formula; symmetry; method; remark; average volume per atom [Å^3/atom]
AlYLa2O6; P-6m2; PBE; -; 15.4
Zn9Cd; Amm2; PET-MAD-S 1.6 (machine-learned potential); doubtful: it relaxed to a cell whose proportions differ from the given one's by over 8%; 15.0